Computed values

## ZrTaC2 (space group P4/mmm)
SevenNet-l3i5 (machine-learned potential) results
E_f: -0.75 eV/atom

## Sn3S4Se2, atomically thin sheet
SevenNet-0 (machine-learned potential) results
E_f: -0.38 eV/atom

## CdPbSeTe (space group P3m1)
PET-OMAD-S (machine-learned potential) results
E_f: -0.32 eV/atom

## Sc2AlBiO6 (space group R3)
PBEsol results
remark: doubtful: it includes the strain energy of another functional's geometry
E_f: -2.74 eV/atom